First-principles data

## trigonal Ga2Ir2MgSc [P-3m1, #164]
r2SCAN meta-GGA results
Im ε_inter at ħω = 3 eV: 15
Im ε_inter at ħω = 5 eV: 8.7

## tetragonal In4ZrSc5 [P4/mmm, #123]
r2SCAN meta-GGA results
Im ε_inter at ħω = 3 eV: 14
Im ε_inter at ħω = 5 eV: 9.3

## tetragonal Ru2Nb2La [I4/mmm, #139]
r2SCAN meta-GGA results
Im ε_inter at ħω = 3 eV: 23
Im ε_inter at ħω = 5 eV: 13

## tetragonal RuOF [P41212, #92]
r2SCAN meta-GGA results
Im ε_inter at ħω = 0.5 eV: 26
Im ε_inter at ħω = 0.75 eV: 36
Im ε_inter at ħω = 1 eV: 19
Im ε_inter at ħω = 1.25 eV: 13
Im ε_inter at ħω = 1.5 eV: 10
Im ε_inter at ħω = 2 eV: 5.9